First-principles data

Al$_2$Co [No. 164]; SevenNet-l3i5 (machine-learned potential); lowest optical-branch frequency at the BZ center (negative for an imaginary mode): -66.45 cm-1
Ba$_2$BiTaO$_6$ [No. 25]; rVV10; lowest optical-branch frequency at the BZ center (negative for an imaginary mode): 23.47 cm-1
LaMnCuIr2As12 [P-1]; SevenNet-0 (machine-learned potential); lowest optical-branch frequency at the BZ center (negative for an imaginary mode): 38.22 cm-1
HfZr$_2$TaMo$_2$ [No. 44]; SevenNet-l3i5 (machine-learned potential); lowest optical-branch frequency at the BZ center (negative for an imaginary mode): 81.41 cm-1
fluorite CdF$_2$ [No. 225], -2.4% biaxial strain in the (001) plane; PBEsol; lowest optical-branch frequency at the BZ center (negative for an imaginary mode): 229.7 cm-1; relative permittivity ε$_r$ (electronic contribution, averaged over directions): 2.913; n$_∞$ (orientational average): 1.707; optical birefringence (extraordinary minus ordinary): 0.018; vs lab value: unstrained CdF2 (Fm-3m): refractive index 1.57 (single crystal, at 1064 nm); unstrained CdF2 (fluorite, Fm-3m): electronic permittivity 2.4 (80 K)
NiAl$_2$ [No. 225]; MACE-MPA-0 (machine-learned potential); lowest optical-branch frequency at the BZ center (negative for an imaginary mode): 242.6 cm-1
Ta$_5$Mo$_3$ [No. 155]; EAM (force field); lowest optical-branch frequency at the BZ center (negative for an imaginary mode): 80.19 cm-1
γ-Si3N4 [Fd-3m]; MACE-MPA-0 (machine-learned potential); lowest optical-branch frequency at the BZ center (negative for an imaginary mode): 305.5 cm-1
LaYGa$_2$O$_6$ [No. 123]; r2SCAN; lowest optical-branch frequency at the BZ center (negative for an imaginary mode): -138.6 cm-1
ScInGaN3 [P3m1]; PET-OMAD-S (machine-learned potential); lowest optical-branch frequency at the BZ center (negative for an imaginary mode): 111.7 cm-1
YScInN3 [P3m1], -3% biaxial strain in the (0001) plane; PBE; lowest optical-branch frequency at the BZ center (negative for an imaginary mode): 102.7 cm-1; relative permittivity ε$_r$ (electronic contribution, averaged over directions): 9.319
tetragonal LaC2 [I4/mmm], at 8 GPa; SevenNet-0 (machine-learned potential); lowest optical-branch frequency at the BZ center (negative for an imaginary mode): 216.2 cm-1